r²SCAN predicts that tetragonal BaSr2RhIn [P4/mmm, No. 123] (remark: metallic, and in good metals electrons carry most of the heat) has a bulk modulus divided by modulus of rigidity of 1.86, a P-wave velocity V_P of 3.26 km s⁻¹, a S-wave velocity V_S of 1.82 km s⁻¹, an average elastic wave velocity v_m of 2.03 km s⁻¹, a characteristic Debye temperature Θ of 183 K and a minimum lattice thermal conductivity of 0.35 W/m-K. r²SCAN+U predicts that cubic Cu3MgFe4O12 [Im-3, No. 204] (remark: metallic, and in good metals electrons carry most of the heat) has a bulk modulus divided by modulus of rigidity of 2.35, a P-wave velocity V_P of 7.68 km s⁻¹, a S-wave velocity V_S of 4.00 km s⁻¹, an average elastic wave velocity v_m of 4.48 km s⁻¹, a characteristic Debye temperature Θ of 624 K and a minimum lattice thermal conductivity of 1.9 W/m-K. r²SCAN+U gives VO(H2PO4)2 [P4/ncc] a bulk modulus divided by modulus of rigidity of 1.47, a P-wave velocity V_P of 5.86 km s⁻¹, a S-wave velocity V_S of 3.50 km s⁻¹, an average elastic wave velocity v_m of 3.87 km s⁻¹, a characteristic Debye temperature Θ of 537 K and a minimum lattice thermal conductivity of 1.6 W/m-K. r²SCAN+rVV10 predicts that beta-AuSe [C2/m, No. 12] has a bulk modulus divided by modulus of rigidity of 2.70, a P-wave velocity V_P of 2.24 km s⁻¹, a S-wave velocity V_S of 1.12 km s⁻¹, an average elastic wave velocity v_m of 1.25 km s⁻¹, a characteristic Debye temperature Θ of 130 K and a minimum lattice thermal conductivity of 0.30 W/m-K. r²SCAN predicts that La3RhO7 [Cmcm] has a bulk modulus divided by modulus of rigidity of 2.20, a P-wave velocity V_P of 5.40 km s⁻¹, a S-wave velocity V_S of 2.87 km s⁻¹, an average elastic wave velocity v_m of 3.21 km s⁻¹, a characteristic Debye temperature Θ of 393 K and a minimum lattice thermal conductivity of 1.0 W/m-K. r²SCAN gives monoclinic Y2Ga2Si [C2/m, No. 12] (remark: metallic, and in good metals electrons carry most of the heat) a bulk modulus divided by modulus of rigidity of 1.61, a P-wave velocity V_P of 5.27 km s⁻¹, a S-wave velocity V_S of 3.07 km s⁻¹, an average elastic wave velocity v_m of 3.41 km s⁻¹, a characteristic Debye temperature Θ of 366 K and a minimum lattice thermal conductivity of 0.83 W/m-K. r²SCAN gives tetragonal Li3BiO4 [P42/mnm, No. 136] a bulk modulus divided by modulus of rigidity of 1.51, a P-wave velocity V_P of 5.33 km s⁻¹, a S-wave velocity V_S of 3.16 km s⁻¹, an average elastic wave velocity v_m of 3.50 km s⁻¹, a characteristic Debye temperature Θ of 483 K and a minimum lattice thermal conductivity of 1.4 W/m-K. r²SCAN gives tetragonal Ta2NiRh [P4mm, No. 99] (remark: metallic, and in good metals electrons carry most of the heat) a bulk modulus divided by modulus of rigidity of 2.74, a P-wave velocity V_P of 4.91 km s⁻¹, a S-wave velocity V_S of 2.43 km s⁻¹, an average elastic wave velocity v_m of 2.73 km s⁻¹, a characteristic Debye temperature Θ of 329 K and a minimum lattice thermal conductivity of 0.89 W/m-K. r²SCAN gives brannerite-type CdV2O6 [C2/m, No. 12] a bulk modulus divided by modulus of rigidity of 1.88, a P-wave velocity V_P of 5.46 km s⁻¹, a S-wave velocity V_S of 3.05 km s⁻¹, an average elastic wave velocity v_m of 3.39 km s⁻¹, a characteristic Debye temperature Θ of 442 K and a minimum lattice thermal conductivity of 1.2 W/m-K. r²SCAN predicts that cubic BaRh4As12 [Im-3, No. 204] (remark: metallic, and in good metals electrons carry most of the heat) has a bulk modulus divided by modulus of rigidity of 1.67, a P-wave velocity V_P of 5.33 km s⁻¹, a S-wave velocity V_S of 3.07 km s⁻¹, an average elastic wave velocity v_m of 3.41 km s⁻¹, a characteristic Debye temperature Θ of 382 K and a minimum lattice thermal conductivity of 0.90 W/m-K. r²SCAN gives monoclinic Zr3Zn4Al2 [C2/m, No. 12] (remark: metallic, and in good metals electrons carry most of the heat) a bulk modulus divided by modulus of rigidity of 1.35, a P-wave velocity V_P of 6.06 km s⁻¹, a S-wave velocity V_S of 3.70 km s⁻¹, an average elastic wave velocity v_m of 4.09 km s⁻¹, a characteristic Debye temperature Θ of 470 K and a minimum lattice thermal conductivity of 1.1 W/m-K. r²SCAN predicts that monoclinic Y2RhSnSi [C2/m, No. 12] (remark: metallic, and in good metals electrons carry most of the heat) has a bulk modulus divided by modulus of rigidity of 1.68, a P-wave velocity V_P of 5.09 km s⁻¹, a S-wave velocity V_S of 2.93 km s⁻¹, an average elastic wave velocity v_m of 3.25 km s⁻¹, a characteristic Debye temperature Θ of 347 K and a minimum lattice thermal conductivity of 0.78 W/m-K. r²SCAN predicts that orthorhombic CrNiAl12 [Amm2, No. 38] (remark: metallic, and in good metals electrons carry most of the heat) has a bulk modulus divided by modulus of rigidity of 1.91, a P-wave velocity V_P of 7.20 km s⁻¹, a S-wave velocity V_S of 3.99 km s⁻¹, an average elastic wave velocity v_m of 4.45 km s⁻¹, a characteristic Debye temperature Θ of 536 K and a minimum lattice thermal conductivity of 1.4 W/m-K. r²SCAN gives tetragonal Sr4Mg3Ga [P4/mmm, No. 123] (remark: metallic, and in good metals electrons carry most of the heat) a bulk modulus divided by modulus of rigidity of 1.52, a P-wave velocity V_P of 3.85 km s⁻¹, a S-wave velocity V_S of 2.28 km s⁻¹, an average elastic wave velocity v_m of 2.53 km s⁻¹, a characteristic Debye temperature Θ of 231 K and a minimum lattice thermal conductivity of 0.44 W/m-K. r²SCAN gives hexagonal La6In2Ga [P-62m, No. 189] (remark: metallic, and in good metals electrons carry most of the heat) a bulk modulus divided by modulus of rigidity of 2.88, a P-wave velocity V_P of 3.08 km s⁻¹, a S-wave velocity V_S of 1.50 km s⁻¹, an average elastic wave velocity v_m of 1.69 km s⁻¹, a characteristic Debye temperature Θ of 156 K and a minimum lattice thermal conductivity of 0.33 W/m-K. r²SCAN predicts that monoclinic CuAuF6 [P21/c, No. 14] has a bulk modulus divided by modulus of rigidity of 1.18, a P-wave velocity V_P of 3.21 km s⁻¹, a S-wave velocity V_S of 2.03 km s⁻¹, an average elastic wave velocity v_m of 2.23 km s⁻¹, a characteristic Debye temperature Θ of 279 K and a minimum lattice thermal conductivity of 0.71 W/m-K. r²SCAN+rVV10 gives triclinic C6H11NO2 [P-1, No. 2] a bulk modulus divided by modulus of rigidity of 2.35, a P-wave velocity V_P of 4.30 km s⁻¹, a S-wave velocity V_S of 2.24 km s⁻¹, an average elastic wave velocity v_m of 2.50 km s⁻¹, a characteristic Debye temperature Θ of 381 K and a minimum lattice thermal conductivity of 1.3 W/m-K. r²SCAN gives tetragonal WMoB2 [I41md, No. 109] (remark: metallic, and in good metals electrons carry most of the heat) a bulk modulus divided by modulus of rigidity of 1.57, a P-wave velocity V_P of 7.24 km s⁻¹, a S-wave velocity V_S of 4.25 km s⁻¹, an average elastic wave velocity v_m of 4.71 km s⁻¹, a characteristic Debye temperature Θ of 645 K and a minimum lattice thermal conductivity of 1.8 W/m-K. r²SCAN+rVV10 gives orthorhombic K2CuAs [Cmcm, No. 63] a bulk modulus divided by modulus of rigidity of 2.12, a P-wave velocity V_P of 3.53 km s⁻¹, a S-wave velocity V_S of 1.90 km s⁻¹, an average elastic wave velocity v_m of 2.12 km s⁻¹, a characteristic Debye temperature Θ of 210 K and a minimum lattice thermal conductivity of 0.45 W/m-K. r²SCAN gives orthorhombic LaRuGa4 [Pmma, No. 51] (remark: metallic, and in good metals electrons carry most of the heat) a bulk modulus divided by modulus of rigidity of 1.90, a P-wave velocity V_P of 4.61 km s⁻¹, a S-wave velocity V_S of 2.56 km s⁻¹, an average elastic wave velocity v_m of 2.85 km s⁻¹, a characteristic Debye temperature Θ of 318 K and a minimum lattice thermal conductivity of 0.76 W/m-K. r²SCAN gives monoclinic Y4Pt3Ag [Pm, No. 6] (remark: metallic, and in good metals electrons carry most of the heat) a bulk modulus divided by modulus of rigidity of 3.15, a P-wave velocity V_P of 3.82 km s⁻¹, a S-wave velocity V_S of 1.81 km s⁻¹, an average elastic wave velocity v_m of 2.03 km s⁻¹, a characteristic Debye temperature Θ of 214 K and a minimum lattice thermal conductivity of 0.52 W/m-K. r²SCAN gives rhombohedral V2WRh9 [R-3m, No. 166] (remark: metallic, and in good metals electrons carry most of the heat) a bulk modulus divided by modulus of rigidity of 1.89, a P-wave velocity V_P of 6.33 km s⁻¹, a S-wave velocity V_S of 3.53 km s⁻¹, an average elastic wave velocity v_m of 3.93 km s⁻¹, a characteristic Debye temperature Θ of 489 K and a minimum lattice thermal conductivity of 1.3 W/m-K. r²SCAN predicts that orthorhombic Na2BeSe2 [Ibam, No. 72] has a bulk modulus divided by modulus of rigidity of 1.89, a P-wave velocity V_P of 4.18 km s⁻¹, a S-wave velocity V_S of 2.33 km s⁻¹, an average elastic wave velocity v_m of 2.59 km s⁻¹, a characteristic Debye temperature Θ of 280 K and a minimum lattice thermal conductivity of 0.65 W/m-K. r²SCAN+rVV10 gives monoclinic AuAsO2 [C2, No. 5] a bulk modulus divided by modulus of rigidity of 2.23, a P-wave velocity V_P of 3.06 km s⁻¹, a S-wave velocity V_S of 1.62 km s⁻¹, an average elastic wave velocity v_m of 1.81 km s⁻¹, a characteristic Debye temperature Θ of 209 K and a minimum lattice thermal conductivity of 0.53 W/m-K.